DFT results

We ran RPBE on rescaled r2SCAN geometries on an unsupported nanowire of diameter 0.95 nm with its axis along [110], made of CuAl2 (I4/mcm, #140) (42 atoms per repeat, as Al28Cu14) (remark: this method missed its lab check on elements' work functions) and found that its electron work function is 4.11 eV.
When the gas-phase dissociative electron attachment e⁻ + NHtBu → NtBu + H⁻ (parent molecule: tert-butylaminyl radical) is calculated with CCSD(T)//ωB97X-D3(BJ) (remark: not checked against measurements), the thermodynamic energy threshold E_thr at 0 K is 2.92 eV.
We ran ωB97M-V/SMD//B3LYP-D4 on the breaking of the Ge-Sn bond in a cluster model of GeSn, GeH2(OH)-SnH3, on reaction with HF2⁻ in the aqueous phase (3 further explicit waters, etchant at 1 mol/L, direct path with no adduct) (remark: this method missed its lab check; the change with temperature is unreliable) and found that its Gibbs free energy of activation ΔG‡ at 80 °C for the greatest climb from the reactants or any previously reached minimum is 116.0 kJ mol⁻¹ and its log10 of the reaction rate per bond in 1/s from the Eyring equation at 80 °C with 1 M etchant is -4.3.
When the gas-phase dissociation W(O)Me2 → WMe2 + O is calculated with PBE0-D3(BJ)//ωB97X-D3(BJ) (remark: not checked against measurements; a ground state's spin is unsure), the BDE(0 K) is 7.45 eV.
When [Al(C6H8N3O2)(H2O)3]2+ (solvent: water) (octahedral, singlet, ligand bound by 1 amine N, 1 carboxyl O and 1 ring N, protonated at ring N; ligand, in any protonation state: L-histidinate) is calculated with ωB97M-V/SMD//B3LYP-D4 with 12 explicit outer waters, the total IAO charge of the explicit outer hydration shell is 0.57 e.
We ran DFT (r2SCAN) on the (21-31) twin boundary in hcp Ru with C solute (substituting for Ru 1.4 Å from the boundary plane, one solute atom per 0.93 nm²) (remark: this method missed its lab check) and found that its segregation energy relative to an interstitial site in bulk Ru (negative = favorable segregation) is -0.29 eV.
When a Zn atom (neighbours O at 2.01, 2.08 and 2.11 Å; H at 1.70 Å; nearest metal Ga at 2.97 Å; 1.7 Å from the defect) at interstitial H (charge -1; as H on metal; nearest metals Zn at 1.7 Å, Zn at 1.7 Å, Zn at 2.9 Å, Ga at 3.0 Å and Zn at 3.3 Å) in amorphous InGaZnO_x (In/Ga/Zn molar ratio 1/3/6) is calculated with HSE06 ΔSCF on r2SCAN geometries (remark: not checked against measurements; a learned potential made the glass; usually not the lowest form at this charge; includes a lasting rearrangement of the glass; without the cell's charged background, about 0.2 eV higher per unit of positive charge), the zinc 2p core-level binding energy minus its mean value in the film without defects is 0.69 eV.
When gaseous V(SiH3)Cl3 (name: trichloro(silyl)vanadium) is calculated with ωB97M-V//ωB97X-D3(BJ) (remark: not checked against measurements), the ionisation energy (vertical) is 8.92 eV, the IE_ad (rearranged cation structure) is 7.40 eV, the vertical electron affinity (VEA) is 3.00 eV, the electron affinity (adiabatic) is 3.68 eV and the vertical detachment energy of the anion is 4.17 eV.
We ran r2SCAN+rVV10 on a free-standing (110) film of 4 cation layers cut from tetragonal (P42/nmc) HfO2 (indexed on a 3.6 × 3.6 × 5.2 Å cell, bare, held to its symmetry) (remark: not checked against measurements; keeps its phase only while its symmetry is held) and found that its mean Bader charge of the cations in cation layer 1, counted inward from the surface and averaged over the two faces is 2.59 e and its mean Bader charge of the cations in cation layer 2, counted inward from the surface and averaged over the two faces is 2.66 e.
We ran DFT (PBEsol) on a platinum-vacancy complex in body-centered cubic Mo (in the lowest form on its migration path) (remark: a rival form or path lies close; this method missed its lab check) and found that its lowest eigenvalue of the elastic dipole tensor (positive for lattice expansion) is -14.3 eV, its middle principal value of the elastic dipole tensor P_ij (positive = expands the crystal) is -11.0 eV and its P_1 (elastic dipole principal values ordered P_1 ≥ P_2 ≥ P_3, positive for dilatation of the crystal) is -11.0 eV.
We ran B2GP-PLYP-D3(BJ)//ωB97X-D3(BJ) on the gas-phase electron-impact dissociative ionization GeOI2 + e⁻ → I⁺ + GeOI + 2e⁻ (remark: not checked against measurements) and found that its thermodynamic energy threshold E_thr at 0 K is 12.52 eV.
When monoclinic (P21/c) ZrO2 with N on 3.12% of the anion sites and H on 3.12% of the anion sites (stress-free, Zr32O60N2H2 cell) is calculated with DFT (r2SCAN) (remark: not checked against measurements), the orientationally averaged ε_∞ is 4.97.